compound & symmetry & method & result \\
\hline
Ta5NbC6 & C2/m & r²SCAN & imaginary part of the interband dielectric function at 3 eV 6.1; imaginary part of the interband dielectric function at 5 eV 14 \\
GaCuMg & Imma, no. 74 & r²SCAN & elastic modulus c$_{44}$ 48.5 GPa; elastic modulus c$_{55}$ 68.6 GPa; elastic modulus c$_{66}$ 30.9 GPa \\
AgCu$_4$As$_3$O$_{12}$ & C2/c, no. 15 & r²SCAN+U & highest spin moment in any atom-centred sphere 0.75 μB; energy of the lowest competing magnetic order relative to the lowest altermagnetic order -8.3 meV per magnetic atom \\
La2Sc2CBi2 & I4/mmm & r²SCAN+rVV10 & normalized volume derivative of the magnetic moment, (V/M)(dM/dV) 3.04; bulk modulus B 71.2 GPa \\